- 1.4×10²¹ cm⁻³ Se-doped GaAlAs2 (P-4m2 host, As-site dopant fraction 6.25%), ordered alloy, periodic array of neutral dopants, at the undoped r2SCAN lattice, site symmetry mm2: r2SCAN (remark: not checked against measurements) ⟨d_NN⟩ around Se 2.558 Å, shortest nearest-neighbour bond length at the selenium atom 2.509 Å, longest bond distance from Se to its first coordination shell 2.608 Å, distance of Se from the ideal lattice position 0.00 Å, mean undoped-host bond length at the substitution site 2.457 Å